First-principles data

| Compound | Case | Method | Remark | Result |
|---|---|---|---|---|
| Si3Ge (space group P-4m2) in which C replaces 0.521% of the Si atoms (1.9×10²⁰ cm⁻³) | ordered alloy, periodic array of neutral dopants, site beside 4 Si, at the undoped r2SCAN lattice, site symmetry -42m, no spin-orbit coupling | LAK on r2SCAN geometries | not checked against measurements; another form is close in energy, and other methods may prefer it | cell volume times rms matrix element of the dopant potential between conduction states separated by 0.40 Å⁻¹ and lying 0.20 eV from the band edge 28 eV Å³ |
| rutile GeO2 (P42/mnm) containing 2.2×10²¹ cm⁻³ substitutional Cl on O sites (3.12% site fraction) | periodic array of neutral dopants, at the undoped r2SCAN lattice, no spin-orbit coupling | LAK on r2SCAN geometries | not checked against measurements | cell volume times rms matrix element of the dopant potential between conduction states separated by 0.90 Å⁻¹ and lying 1.89 eV from the band edge 53 eV Å³ |
| Pb-doped 4H-SiC (P6₃mc, 1.56% of Si sites substituted, 7.6×10²⁰ cm⁻³) | periodic array of neutral dopants, site beside 4 C (hexagonal), at the undoped r2SCAN lattice, site symmetry 3m, no spin-orbit coupling | HSE06 on r2SCAN geometries | not checked against measurements; another form is close in energy, and other methods may prefer it | cell volume times rms matrix element of the dopant potential between conduction states separated by 1.18 Å⁻¹ and lying 0.00 eV from the band edge 18 eV Å³ |
| α-Ga2O3 (R-3c) with 1.56 % of the Ga atoms substituted by W, i.e. 6.5×10²⁰ W per cm³ | periodic array of neutral dopants, at the undoped r2SCAN lattice, no spin-orbit coupling | LAK on r2SCAN geometries | not checked against measurements | cell volume times rms matrix element of the dopant potential between conduction states separated by 0.59 Å⁻¹ and lying 1.04 eV from the band edge 30 eV Å³ |
| Si-doped γ-InSe (space group R3m), 3.12% Si on the In sublattice, 5.3×10²⁰ cm⁻³ | bulk layered crystal, periodic array of neutral dopants, site beside 3 Se and 1 In (in its layer's upper half, along z), at the undoped r2SCAN+rVV10 lattice, site symmetry 3m, no spin-orbit coupling | r2SCAN on r2SCAN+rVV10 geometries | not checked against measurements; another form is close in energy, and other methods may prefer it | cell volume times rms matrix element of the dopant potential between conduction states separated by 0.94 Å⁻¹ and lying 0.76 eV from the band edge 31 eV Å³ |
| F-43m ZnSe with [Br_Se] = 1.4×10²¹ cm⁻³ (6.25% of Se sites) | periodic array of neutral dopants, at the undoped r2SCAN lattice, no spin-orbit coupling | TASK on r2SCAN geometries | not checked against measurements | cell volume times rms matrix element of the dopant potential between conduction states separated by 1.11 Å⁻¹ and lying 1.25 eV from the band edge 20 eV Å³ |
| Zn2SnO4 (P4122) doped with 1.5×10^21 cm^-3 H on O sites (3.12% substitution) | periodic array of neutral dopants, site beside 3 Zn and 1 Sn, at the undoped r2SCAN lattice, site symmetry 1, no spin-orbit coupling | HSE06 on r2SCAN geometries | not checked against measurements | cell volume times rms matrix element of the dopant potential between conduction states separated by 0.81 Å⁻¹ and lying 1.69 eV from the band edge 180 eV Å³ |